First-principles data

Ni2GeSi [P2_1/m], (100) biaxial strain, ε = -0.8%
functional: r2SCAN
near-Fermi-level density of states (DOS, window half-width ≈ 0.2 eV): 0.270 states/eV per atom

HfMg2GeO6 [R3]
functional: LDA
calculated min. direct gap: 3.905 eV

PtSnSe4, sheet, -1% in-plane biaxial strain
functional: PBEsol
mean nearest-neighbour (NN) spacing: 2.531 Å
separation of the outermost nuclei along the surface normal: 3.031 Å
minimum first-shell coordination distance d_min of Se: 2.502 Å
maximum first-shell bond length around selenium: 2.690 Å

ZrGe2S2O4 [P1]
functional: SevenNet-l3i5 (machine-learned potential)
shear modulus (VRH average): 21.35 GPa
VRH Young's modulus: 53.27 GPa
Poisson's ratio (Voigt–Reuss–Hill average): 0.248
isotropic aggregate V_P: 4.175 km s⁻¹
transverse sound velocity v_t of the polycrystalline aggregate: 2.418 km s⁻¹
Θ_D (elastic): 302.5 K

FeMnO3 [R3c], under an applied pressure of 3 GPa
functional: PET-OMat-S (machine-learned potential)
cell volume per atom: 10.5 Å^3/atom

Sn3GeO8 [I-42m], under an applied pressure of 10 GPa
functional: rigid-ion Morse (force field)
cell volume per atom: 10.6 Å^3/atom

Bi2RuFeO6 [C2/m], at 1.5 GPa
functional: HSE03
maximum site-projected spin moment: 4.181 μ_B

Ni4PdCoFe2 [C2/m]
functional: MACE-MPA-0 (machine-learned potential)
cell volume per atom: 11.9 Å^3/atom

YAgSn [P-62m]
functional: r2SCAN
theoretical density: 7.404 g/cm^3
mean nearest-neighbour (NN) spacing: 2.948 Å
a-axis length: 7.398 Å
cell parameter along the c axis: 4.479 Å
avg. NN distance at the Y site (15 neighbors): 3.450 Å

Cu4PtCo2 [R3m], (0001) biaxial strain, ε = -1.2%
functional: PBEsol
net magnetization: 0.49 μ_B/atom

GeSi3O8 [P321], P321 chemical order, 50% hetero-pairs
functional: PBEsol
formation enthalpy: -2.57 eV per atom

SnTaS2Se2 [P3m1]
functional: PBE+D3(BJ)
cell volume per atom: 21.4 Å^3/atom

HgMg4O5 [Immm]
functional: SevenNet-l3i5+D3(BJ) (machine-learned potential)
remark: without LO-TO splitting
top zone-centre optical mode: 587 cm-1

SnSi2O6 [C222], under an applied pressure of 5 GPa
functional: PBE
a-axis length: 5.193 Å
lattice parameter b: 9.198 Å
cell parameter along the c axis: 5.859 Å
theoretical density: 3.215 g/cm^3
mean nearest-neighbour (NN) spacing: 1.647 Å
minimum first-shell coordination distance d_min of Sn: 1.933 Å

InLa2ScO6 [R3]
functional: r2SCAN
cell volume per atom: 13.9 Å^3/atom

defect chalcopyrite mercury selenogallate, -3% equibiaxial strain in (110), other strain components zero
functional: HSE06@PBE
calculated band gap: 1.79 eV
experimental value: unstrained HgGa2Se4 (I-4): band gap 1.95 eV (300 K, unpolarized, optical absorption)

face-centered cubic ruthenium metal
functional: PBE
bulk modulus: 309 GPa
experimental value: Ru (P63/mmc): bulk modulus 320 GPa

SnS, sheet
functional: r2SCAN
valence band maximum below the vacuum level: 5.02 eV

wurtzite SiGe
functional: LDA
shear modulus (VRH average): 58.06 GPa
VRH Young's modulus: 142.1 GPa
total energy with respect to the P3m1 structure: 15.68 meV per atom
Poisson's ratio (Voigt–Reuss–Hill average): 0.224
Vickers hardness (empirical model): 8.767 GPa

AlTi6SiC4 [P-6m2], (0001) biaxial strain, ε = +1%
functional: r2SCAN
cell volume per atom: 12.5 Å^3/atom

PbMgSeTe [R3m]
functional: rVV10
bulk modulus: 34 GPa

wurtzite AlSb [P63mc], +2% biaxial strain in the (10-10) plane, other dimensions held
functional: PBE
calculated band gap: 0.86 eV
experimental value: unstrained AlSb (phase not stated): band gap 1.6 eV (indirect, conduction minimum at X)

Al4PAs2Sb [Pmm2]
functional: GFN1-xTB (tight binding)
cell volume per atom: 22.3 Å^3/atom

ZnCd2STe2 [P3m1]
functional: PBE
C44: 13.46 GPa
Poisson's ratio (Voigt–Reuss–Hill average): 0.373
isotropic aggregate V_P: 3.240 km s⁻¹
transverse sound velocity v_t of the polycrystalline aggregate: 1.460 km s⁻¹
Θ_D (elastic): 156.6 K